Formula; Symmetry; System; Theory; Theoretical band gap [eV]
TaMoW6; Cmmm; -; PBEsol+DMFT; 0.00
C14H14N4Se4; P-1; -; HISS; 0.62
Ga2SSe2; C2/m; on the lattice of Sc2SSe2; evGW@r2SCAN; 1.25
ZrTa3Pt2Ge4; Cm; +1% [001] uniaxial strain, lateral dimensions fixed; hybrid DFT (HSE06); 0.00